Task: estimate the r2SCAN+U+rVV10 result for molybdenum tetrafluoride in Fmmm.
Answer: energy above hull 42 meV/atom and density 4.56 g/cm³

Task: estimate the r2SCAN+rVV10 result for ordered RuI1.5Cl1.5 in Pm.
Answer: states at Fermi level with spin-orbit coupling 0.18 per eV per atom